AuCa2Cu3Ge4 [No. 115] | r²SCAN | spectral width of the hyperbolic regime: 0.00 eV | average interband ε₂ between 800 and 2500 nm: 30
CaCuZn [No. 62] | r²SCAN | spectral width of the hyperbolic regime: 0.00 eV | average interband ε₂ between 800 and 2500 nm: 35